- SiH3SiH2 adsorbed on the Mo(321) surface precovered with 6.3 × 10^14 I atoms/cm², 1.11 nm² cell: RPBE//rev-vdW-DF2 (remark: the same calculation in rev-vdW-DF2 missed its lab check on clean surfaces; the layer rearranges into a higher form than its reference, and a lower one may exist; an adsorbate has partly split; an adsorbed state may be short-lived) change in adsorption energy from the clean surface (positive if weaker) 2.16 eV
- SiH3N(CH3)2 on CoSi(100) (Co/Si termination) precovered by N,N′-dimethylacetamidinate at 3.2 per nm², 1.56 nm² cell, Me-amd: N,N'-dimethylacetamidinate: r2SCAN+rVV10//rev-vdW-DF2 (remark: the same calculation in rev-vdW-DF2 missed its lab check on clean surfaces; it may split as it lands; an adsorbed state may be short-lived; the layer has a lower arrangement that the search missed; the slab's lower magnetic state isn't used; the clean surface's cell may differ in width) change in adsorption energy from the clean surface (positive if weaker) 1.52 eV
- HCO(ad) on an Ir(111) slab preloaded with 1.2 C5H4Et groups per nm², 1.61 nm² cell: rev-vdW-DF2 (remark: this method missed its lab check on clean surfaces; the clean surface's cell may differ in width) change in adsorption energy from the clean surface (positive if weaker) 0.05 eV
- CH3 on Ru(0001) with 1.9 chd nm⁻² preadsorbed, 1.59 nm² cell, chd: 1,3-cyclohexadiene: optB88-vdW//rev-vdW-DF2 (remark: the same calculation in rev-vdW-DF2 missed its lab check on clean surfaces; the clean surface's cell may differ in width) change in adsorption energy from the clean surface (positive if weaker) 0.16 eV
- HCHO adsorbed on the (111) face of rhodium after preadsorption of 1.9 C5H4CH3 groups per nm², 1.57 nm² cell: r2SCAN+rVV10//rev-vdW-DF2 (remark: the same calculation in rev-vdW-DF2 missed its lab check on clean surfaces; the slab's lower magnetic state isn't used; the clean surface's cell may differ in width) change in adsorption energy from the clean surface (positive if weaker) 0.07 eV